- low-cristobalite SiO$_2$(101) carrying 4.9 Si-H moieties per nm², tricarbonyl(trimethylenemethane)ruthenium adsorbed, supercell area 1.63 nm², p$_{gas}$ = 10 Pa: transition-state theory on optB88-vdW//r2SCAN+rVV10 (remark: not checked against measurements) log10(equilibrium coverage) of the molecularly adsorbed species at 250 °C, as a fraction of sites and with reactions neglected -8.5